{"compound": "a-InGaZnO4 (cooling rate 270 K/ps)", "system": "O atom (bonded to 1 In, 1 Ga and 1 Zn; 3.89 Å from the defect) at an O vacancy with one H 2.3 Å away (charge -1; as H on metal; the missing O was bonded to 2 In and 2 Zn; the metals nearest to the vacant site are Zn at 1.6 Å, In at 1.8 Å, Zn at 1.9 Å, In at 2.3 Å and Ga at 3.4 Å)", "method": "LAK on r2SCAN geometries", "remark": "such values missed their lab check; a learned potential made the glass; it may ionize in a larger cell; metals trap two of the electrons, and in HSE06 such forms are almost never as stable as charge +1; the sign means little, as η is near 1", "¹⁷O QCC (C_Q) [MHz]": -4.67}
{"compound": "VSi2", "space_group": "P6222", "system": "interstitial F, most stable site, F next to 1 Si and 2 V, F taken from HF with release of H2", "method": "r2SCAN meta-GGA", "remark": "not checked against measurements", "solution energy E_sol excluding zero-point energy [eV]": 4.22, "solution energy E_sol including zero-point energy [eV]": 4.18}
{"compound": "fluorine-terminated silicon (110) with one Si-F bond per top-layer atom", "system": "etch step (*Si)SiF3 + F2(g) → *SiF + SiF4(g) (F2 breaking the last Si-Si back bond; once the site has reacted with 2 F2), 1.25 nm² cell", "method": "HSE06-D3(BJ)//r2SCAN+rVV10", "remark": "not checked against measurements; may include the relief of strain in an etched pit", "reaction energy from separated reactants to separated products [eV]": -8.85}
{"compound": "H at an O vacancy site in amorphous In Sn oxide with In and Sn in the atomic ratio 5:1", "system": "Fermi level at the conduction band minimum, against ½O2 and ½H2", "method": "DD-PBE0", "remark": "a learned potential made the glass; not checked against measurements", "formation energy standard deviation among defect sites, charge +1 [eV]": 0.48}